Simulation summary

formula, space group, system, measured, functional, remark, result
ZrHf5N6 (1 0 0), C2/m, 20.3 Å thick film, -, r²SCAN, -, surface energy 1.65 J/m2
boron nitride, P-6m2, "freestanding sheet, 4-layer stack", "BN (cubic, F-43m): electron affinity = -0.3 eV", DFT-LDA, doubtful, E_vac − E_CBM 1.91 eV
CaCu5-type Cu5La, -, -, -, optB86b-vdW, -, density of electronic states g(E) within roughly 0.4 eV on either side of the Fermi level 0.624 states/eV per atom
indium monosulfide, R3m, "freestanding sheet, 1L nanosheet", -, PBE+D3(BJ), "doubtful: differences from other cells or methods may come from unequal k-meshes, smearings or other settings", cleaving energy 0.30 J/m2